| crystal | method | remark | optical dielectric constant | εs |
|---|---|---|---|---|
| glassy Sb22As19Se59 | r2SCAN+rVV10 | a learned potential made the glass | 9.73 | 20.2 |
| glassy 57HfO2-43BaO (mol%) | r2SCAN+rVV10 | a learned potential made the glass | 3.70 | 16.7 |